Calculated properties

Formula & Symmetry & System & Theory & E_vac − E_CBM [eV] \\
\hline
WSSe & Pmma & sheet, 4 layers & r²SCAN+D3(BJ) & 3.95 \\
Ba4PBiO & I4mm & (100) surface, 5.1 Å film & r²SCAN+rVV10 & 1.29 \\
potassium hexafluoroarsenate(V) (KAsF6) & R-3m & (11-20)-oriented surface, 11.2 Å slab & r²SCAN & 3.50 \\
AlGaIn2Te4 (100) surface & I-42m & 8.3 Å slab & N12 & 4.48 \\
MgGaNO & Pca21 & (100) surface, 5.6 Å film & HSE & 2.81 \\
Ga4SiO8 (001) surface & C2/m & 15.1 Å slab & r²SCAN+D3(BJ) & 5.13 \\
Pt2HfS3Se3 & - & tellurium substitutional on sulfur (Te_S) (site 2 of 3) in a sheet, 1/9 substitution & r²SCAN & 4.61 \\
CuLi5O4 (100) surface & P-1 & 13.2 Å slab & r²SCAN+D3(BJ) & 3.17 \\